Calculations on substitutional Cl on the Ni site at the coincidence-site-lattice interface between Si-terminated NiSi2(111) and N-terminated TiN(111) (substituting on the most open Ni site, one solute atom per 0.88 nm², matched at 7:12 surface cells, rotated by 10.9°, TiN strained by -2.8% and -2.8%) with r2SCAN (remark: not checked against measurements; an idealized interface, with no sites tried inside the TiN) yield a solute binding energy relative to a substitutional site in bulk NiSi2, negative if bound of -3.86 eV.
With r²SCAN+rVV10//rev-vdW-DF2, we obtain for the reaction Ir(C2H4)2(Cp)* + H* → Ir(C2H4)2* + CpH* on Ir(211) (remark: the same calculation in rev-vdW-DF2 missed its lab check; an adsorbate's ring lies on the surface, and has nearly left its metal; a lower path, on which other bonds change too, may exist; the path's real top is probably higher; only an estimate, as no saddle converged) an activation energy relative to the separately adsorbed reactants of 2.04 eV.